Calculated properties

[HSE06] monoclinic ZrO2, nitrogen–chlorine complex (N_O–Cl_O), charge -1, spin 1/2, on the O site with 4 Zr at a mean 2.21 Å and the O site with 3 Zr at a mean 2.09 Å, about C1 symmetry, nucleus: Zr with 7 O at 2.04 to 2.31 Å, 3.27 Å from the atom with the most spin (remark: hardly checked against measurements for such a metal; the orbital term is left out, and may be large; the isotropic part lacks core polarization): axial hyperfine parameter b of ⁹¹Zr (defined by A∥ = a + 2b) = -0.69 MHz